Simulation summary

TiN/o-Hf0.5Zr0.5O2/TiN stack in short circuit ((001)-oriented Pca2_1 film, Ti-terminated (111) electrodes), 8 cation planes thick, ordered alloy, rock-salt TiN strained to fit the film, abrupt single-domain model, polarization counted from cubic fluorite, with 1/2 O added and 1/2 H added for each outermost cation at its top interface, polarized away from the top interface, planes counted from the interface that the polarization points away from; r2SCAN+rVV10 (remark: not checked against measurements; the film became distorted at an interface); out-of-plane polar shift between the cation and anion sublattices at cation layer 7: 0.18 angstrom
wurtzite-phase Al0.67Sc0.33N(0001) layer between two platinum (111) contacts held at the same potential, 8 cation planes thick, ordered alloy with zigzag chains of the rarer cation, fcc Pt strained to fit the film, abrupt single-domain model, polarized from bottom to top, with one added N atom in the layer of cation plane 7 from the bottom, one per 55 Å², neutral cell, planes counted from the interface that the polarization points away from; r2SCAN+rVV10 (remark: not checked against measurements); out-of-plane polar shift between the cation and anion sublattices at cation layer 7: 0.63 angstrom; out-of-plane polar shift between the cation and anion sublattices at cation layer 8: 0.52 angstrom
a shorted capacitor of wurtzite AlN (0001) between HfN(110) electrodes, 8 cation planes thick, rock-salt HfN strained to fit the film, abrupt single-domain model, planes counted from the interface that the polarization points away from; r2SCAN+rVV10 (remark: not checked against measurements); out-of-plane polar shift between the cation and anion sublattices at cation layer 7: 0.56 angstrom; out-of-plane polar shift between the cation and anion sublattices at cation layer 8: 0.59 angstrom
polar tetragonal (P4mm) BaTiO3(001) slab between the (001) faces of two short-circuited platinum electrodes, 17 cation planes thick, ending in TiO2, fcc Pt strained to fit the film, abrupt single-domain model, with Al in place of all the outermost cations at its top interface, polarized toward the top interface, reached by spontaneous reversal from the opposite polarity, planes counted from the interface that the polarization points away from; r2SCAN+rVV10 (remark: not checked against measurements); out-of-plane polar shift between the cation and anion sublattices at cation layer 7: 0.11 angstrom; out-of-plane polar shift between the cation and anion sublattices at cation layer 8: 0.09 angstrom; out-of-plane polar shift between the cation and anion sublattices at cation layer 9: 0.11 angstrom; out-of-plane polar shift between the cation and anion sublattices at cation layer 10: 0.09 angstrom; out-of-plane polar shift between the cation and anion sublattices at cation layer 11: 0.11 angstrom; out-of-plane polar shift between the cation and anion sublattices at cation layer 12: 0.09 angstrom
short-circuited RuAl(001)/wz-Ga0.67Sc0.33N(0001)/RuAl(001) heterostructure with each electrode terminated by its Al plane, 8 cation planes thick, ordered alloy with zigzag chains of the rarer cation, CsCl-type RuAl strained to fit the film, abrupt single-domain model, planes numbered from the interface P points away from; r2SCAN+rVV10 (remark: not checked against measurements); out-of-plane polar shift between the cation and anion sublattices at cation layer 7: 0.57 angstrom; out-of-plane polar shift between the cation and anion sublattices at cation layer 8: 0.60 angstrom
shorted capacitor of wurtzite Al0.67Sc0.33N (0001) on Ti-ended TiN(111) and under W(110), 8 cation planes thick, ordered alloy with zigzag chains of the rarer cation, rock-salt TiN and bcc W strained to fit the film, abrupt single-domain model, polarized toward the top interface, planes counted from the interface that the polarization points away from; r2SCAN+rVV10 (remark: not checked against measurements; the bottom electrode is strained by up to 5.6%); out-of-plane polar shift between the cation and anion sublattices at cation layer 7: 0.53 angstrom; out-of-plane polar shift between the cation and anion sublattices at cation layer 8: 0.56 angstrom
a shorted capacitor of wurtzite Zn0.67Mg0.33O (0001) between C-ended TaC(111) electrodes, 8 cation planes thick, ordered alloy with zigzag chains of the rarer cation, rock-salt TaC strained to fit the film, abrupt single-domain model, planes counted from the interface that the polarization points away from; r2SCAN+rVV10 (remark: not checked against measurements); out-of-plane polar shift between the cation and anion sublattices at cation layer 7: 0.65 angstrom; out-of-plane polar shift between the cation and anion sublattices at cation layer 8: 0.68 angstrom